Computed values

When AsP [R3m] is calculated with r2SCAN+rVV10, the energy of formation is 0.10 eV/atom.
We ran DFT-r2SCAN on Ni3CoMn4 [Im-3m, #229] and found that its shear modulus is 102 GPa and its Young's modulus is 255 GPa.
We ran Boltzmann equation in r2SCAN on Bi2CaO6 [P-31m, #162] and found that its share of the lattice thermal conductivity that is tunnelling between modes at 300 K by the Boltzmann equation in r2SCAN is 3.03 %, its ratio of the best direction's lattice thermal conductivity to the worst's at 300 K by the Boltzmann equation in r2SCAN is 2.20, its lattice thermal conductivity in its worst direction at 300 K by the Boltzmann equation in r2SCAN is 3.74 W/(m K), its mean width of the phonons, as a share of their frequency, at 300 K by the Boltzmann equation in r2SCAN is 1.51 % and its mean lattice thermal conductivity at 300 K by the Boltzmann equation in r2SCAN is 6.74 W/(m K).
We ran DFT-r2SCAN on VGaO4 [P2_1/c, #14] and found that its volume is 15.7 Å³/atom.